DFT results

crystal & system & method & remark & mean adsorption energy per adsorbate (negative if bound) (0.6 per nm²) [eV] & mean adsorption energy per adsorbate (negative if bound) (2.5 per nm²) [eV] & mean adsorption energy per adsorbate (negative if bound) (3.8 per nm²) [eV] & mean adsorption energy per adsorbate (negative if bound) (5.1 per nm²) [eV] \\
\hline
NH3 adsorbed on PtSi(011) with Si termination (axes b < a < c) & slab cell with a surface area of 1.58 nm² & r2SCAN+rVV10//rev-vdW-DF2 & not checked against measurements & -1.42 & -1.21 & -0.94 & -0.75 \\